Calculated properties

compound	functional	shortest Ir-Ir distance [Å]
the Σ41 (910)[001] symmetric tilt grain boundary in fcc Ir	DFT-r2SCAN	2.32